Calculated properties

VSnS2Se2 [P3m1], -1.6% biaxial strain in the (0001) plane
functional: r2SCAN+D3(BJ)
a: 3.518 Å
c-axis length: 12.05 Å
crystal density: 5.037 g/cm3
avg. NN distance r_NN: 2.504 Å
shortest V–neighbor distance in the first coordination shell: 2.385 Å
first-shell V bond distance (max.): 2.555 Å

BaFe2HfO6 [R3], ε_biax = -1.2% in the (0001) plane
functional: GGA-PBEsol
a: 5.351 Å
c-axis length: 14.40 Å
crystal density: 7.301 g/cm3
avg. NN distance r_NN: 2.016 Å
shortest Ba–neighbor distance in the first coordination shell: 2.579 Å
first-shell Ba bond distance (max.): 2.831 Å